{"compound": "an interstitial O2 molecule in amorphous InGaZnO4 (cooled at 270 K/ps)", "system": "at a site beside a void where it rests at charge 0 as a triplet O2 molecule, with O bonded to no metal, and O bonded to no metal", "method": "HISS", "remark": "a learned potential made the glass; not checked against measurements, and a related check on crystals missed; one site in one model", "E_c − ε(0/-2) [eV]": 1.03, "E_c − ε(0/-1) [eV]": 1.48, "E_c − ε(-1/-2) [eV]": 0.58}
{"compound": "AlMe2(OiPr) adsorbed on bare CoSi2(111), ending in a Si-Co-Si trilayer", "system": "coverage 0.91 per nm², intact", "method": "vdW-DF2", "remark": "at best metastable, as a reacted form is lower in r2SCAN+rVV10", "shortest adsorbate–surface O–Si distance [Å]": 1.78}
{"compound": "clean (111) surface of iridium", "system": "O atom (bonded to 3 Ir of the surface) of reacted N2O (split into N2 (on Ir) and O (on Ir)), surface coverage 0.98 nm⁻²", "method": "r2SCAN on r2SCAN+rVV10 geometries", "remark": "other products may be lower", "O Bader charge (ground state) [e]": -0.78, "q_Bader(O) with the core hole (hole charge included) [e]": -0.62, "ΔN_Bader of the adsorbate (core-hole state minus ground state, overestimates charge transfer)": 0.85}
{"compound": "Pd + Os system (two neutral atoms in free space)", "system": "spin treatment: unrestricted, state: lowest found", "method": "scalar-relativistic r2SCAN", "⟨S^2⟩ at 0.4 Å separation": 6.01, "⟨S^2⟩ at 0.45 Å separation": 2.23, "⟨S^2⟩ at 0.5 Å separation": 2.02, "⟨S^2⟩ at 0.6 Å separation": 6.01, "⟨S^2⟩ at 0.7 Å separation": 2.66, "⟨S^2⟩ at 0.8 Å separation": 2.06}
{"compound": "RuAl", "space_group": "Pm-3m", "system": "free-standing 0.63 nm thick (110) film, 3 atomic layers, with 7.9 H atoms/nm² adsorbed in an ordered layer on the top face, 300 K, current along [001]", "method": "PBEsol on rescaled r2SCAN geometries", "remark": "not checked against measurements; functionals differ widely on its moments", "width-normalized ballistic conductance [G₀/nm]": 8.52, "ballistic conductance normalised to cross-sectional area [×10¹⁵ S/m²]": 1.05, "ballistic conductance per area normalized to the bulk value": 0.816, "bulk-normalized conductivity (CRTA, same τ as bulk)": 0.553, "ballistic conductance ratio G/G_clean (same crystallographic direction)": 0.964}
{"compound": "wurtzite ZnO with Mg on 66.7% of the cation sites", "system": "(0001) film at -2% biaxial strain, one quasi-random Mg32Zn16O48 cell, single domain", "method": "DFT (PBEsol)", "remark": "not checked against measurements", "piezoelectric coefficient e33 [C/m²]": 1.25, "piezoelectric coefficient e31 [C/m²]": -0.71, "piezoelectric coefficient e15 [C/m²]": -0.54, "effective thin-film piezoelectric coefficient e31,f [C/m²]": -1.31}
{"compound": "H-covered 4H-SiC(000-1) with bilayer steps, apart from the reacting sites", "system": "reaction NH2* → NH2(g) (desorption of a radical) at a surface Si atom at a step's edge, H on an adjacent Si, 2.62 nm² surface cell", "method": "r2SCAN+rVV10", "remark": "not checked against measurements", "energy of desorption [eV]": 4.42}
{"compound": "breakdown of SiHOH already adsorbed on ruthenium (10-11) into OH* and SiH*", "method": "RPBE//rev-vdW-DF2", "remark": "not checked against measurements", "ΔE_r (each adsorbed species calculated separately) [eV]": 0.15}